DFT results

1. SrAu2 (space group Imma): DFT-LDA shear elastic modulus 24 GPa, E-modulus 65 GPa
2. SrMg4Ga2 (space group Cmmm): r²SCAN enthalpy of formation -0.27 eV per atom
3. Zn2BeO3 (space group Imm2): HSE net spin moment 0.00 μB/atom
4. Ti2VO5 (space group Cc): r²SCANh calculated energy gap 1.03 eV
5. Co8NbRh15S32 (space group Cm): r²SCAN net spin moment 0.03 μB/atom
6. Cu4O3 (space group I4_1/amd), (112) slab: RPBE RPBE E_ads(O2, molecular) -0.64 eV
7. Sc3Zr (space group Pm-3m): r²SCAN (remark: the magnetic order is undecided) net spin moment 0.00 μB/atom
8. perovskite calcium tin oxide: an optimally tuned hybrid with spin-orbit coupling calculated energy gap 5.11 eV [experiment: optical gap = 4.44 eV (perovskite)]